compound & space group & case & method & remark & result \\
\hline
Ti4MoAl3 & Cm & neutral Mo-on-Al antisite (next to 4 Al, 2 Mo and 6 Ti), 32-atom cell & PBEsol & - & N(E) within ~0.4 eV of EF 0.871 states/eV per atom \\
Sc4Sb3Se & Cmmm & - & r2SCAN+SOC & - & N(E) within ~0.4 eV of EF 0.333 states/eV per atom \\
Ta4RhCo & P4/mcc & - & MS-PBEl & - & N(E) within ~0.4 eV of EF 0.840 states/eV per atom \\
GdAl3C3 & P63/mmc & neutral Al vacancy (3-fold site), 42-atom cell & r2SCAN & - & N(E) within ~0.4 eV of EF 0.157 states/eV per atom; spin polarisation near the Fermi level 40.47 %; net spin magnetic moment per cell 39.08 μ_B; largest atomic spin magnetic moment 6.771 μ_B \\
Co3Ni3Si4 & Pmm2 & - & PBEsol & - & N(E) within ~0.4 eV of EF 0.733 states/eV per atom; spin polarisation near the Fermi level -17.76 %; largest atomic spin magnetic moment 0.626 μ_B \\
NiAu4Cu3 & Pmmm & neutral Cu-on-Ni antisite, 32-atom cell & vdW-DF3-opt2 & - & N(E) within ~0.4 eV of EF 0.418 states/eV per atom \\
HfTa2WSi2 & Fmm2 & - & HISS & - & N(E) within ~0.4 eV of EF 0.416 states/eV per atom \\
Ti4C2PSe & P-6m2 & Si incorporated on the C sublattice (SiC), 1-in-8 replacement & N12 & - & N(E) within ~0.4 eV of EF 0.428 states/eV per atom \\
Hf2Ta2V3C7 & R-3m & Zr substituting for Hf, 25% Zr & r2SCAN+SOC & - & N(E) within ~0.4 eV of EF 0.423 states/eV per atom \\
Ti5Mo5Ge3Si3 & Cm & - & r2SCAN+SOC & - & N(E) within ~0.4 eV of EF 0.529 states/eV per atom \\
A15 Ti3Ir & Pm-3n & Ga incorporated on the Ti sublattice (GaTi), 1-in-24 replacement & r2SCAN & - & N(E) within ~0.4 eV of EF 1.155 states/eV per atom \\
Nb10SeO3 & Amm2 & - & r2SCAN+D3(BJ) & doubtful & N(E) within ~0.4 eV of EF 0.668 states/eV per atom \\
SrPdAs & P63/mmc & Cd incorporated on the Pd sublattice (CdPd), 1-in-8 replacement & MGGAC & - & N(E) within ~0.4 eV of EF 0.302 states/eV per atom \\
ScPdGa & P-6m2 & neutral Sc vacancy (VSc), cell size N_atoms = 36 & HSE06 & - & N(E) within ~0.4 eV of EF 0.455 states/eV per atom \\
L12 ZrRh3 & Pm-3m & - & r2SCAN+D3(BJ)+SOC & - & N(E) within ~0.4 eV of EF 0.851 states/eV per atom \\
Ti2Ni-type Hf2Rh & - & neutral Hf on the Rh site (HfRh), cell size N_atoms = 24 & PBEsol & - & N(E) within ~0.4 eV of EF 0.878 states/eV per atom \\
V3GaN & Cmcm & neutral V vacancy (site 2 of 2), 30-atom cell & r2SCAN+SOC & - & N(E) within ~0.4 eV of EF 0.681 states/eV per atom \\
Cr4GeSe8 & R-3m & - & r2SCAN+rVV10 & - & N(E) within ~0.4 eV of EF 0.429 states/eV per atom; spin polarisation near the Fermi level 58.82 %; largest atomic spin magnetic moment 3.060 μ_B \\
Pd6SiSb2 & P31m & Pb incorporated on the Sb sublattice (PbSb), 1-in-12 replacement & HISS & - & N(E) within ~0.4 eV of EF 0.231 states/eV per atom \\
Ti3Nb2C4 & C2/m & Si incorporated on the C sublattice (SiC) (next to 1 Nb and 5 Ti), 1-in-12 replacement & PBEsol & - & N(E) within ~0.4 eV of EF 0.372 states/eV per atom \\
Sc3PtC & Imma & neutral Sc on the Pt site (ScPt), cell size N_atoms = 30 & r2SCAN+SOC & - & N(E) within ~0.4 eV of EF 0.722 states/eV per atom \\
NiAs-type titanium(II) sulfide & - & Se incorporated on the S sublattice (SeS), 1-in-18 replacement & LAK & - & N(E) within ~0.4 eV of EF 0.612 states/eV per atom \\
Ru2TaNbC3 & P-1 & - & HSEsol & - & N(E) within ~0.4 eV of EF 0.282 states/eV per atom \\
Ta2WN3 & P3 & - & HSE06 & - & N(E) within ~0.4 eV of EF 0.306 states/eV per atom \\
AsP & P21/m & Sb incorporated on the As sublattice (SbAs), 1-in-16 replacement & rVV10 & - & N(E) within ~0.4 eV of EF 0.185 states/eV per atom \\
Ti5NbC3N3 & P3m1 & - & r2SCAN & - & N(E) within ~0.4 eV of EF 0.333 states/eV per atom \\
AuCu7 & Fm-3m & neutral Au-on-Cu antisite (next to 12 Cu), 32-atom cell & SOGGA & doubtful & N(E) within ~0.4 eV of EF 0.310 states/eV per atom \\
vanadium disilicide & I4/mmm & Sn incorporated on the Si sublattice (Sn_Si), 1-in-18 replacement & HSE06 & - & N(E) within ~0.4 eV of EF 0.319 states/eV per atom \\
SrCu2Al3 & Cmcm & Si substituting for Al (7-fold site), 1 in 12 & HSE06 & - & N(E) within ~0.4 eV of EF 0.175 states/eV per atom \\
Hf6SiBi2 & P31m & neutral Hf vacancy (11-fold site), 27-atom cell & r2SCAN & - & N(E) within ~0.4 eV of EF 0.400 states/eV per atom \\
Ti3TaIn2C2 & P3m1 & Nb incorporated on the Ta sublattice (NbTa), 1-in-4 replacement & r2SCAN & - & N(E) within ~0.4 eV of EF 0.354 states/eV per atom \\
Zr3PdCu2Al3 & P31m & neutral Cu-on-Al antisite, 27-atom cell & rVV10 & - & N(E) within ~0.4 eV of EF 0.694 states/eV per atom \\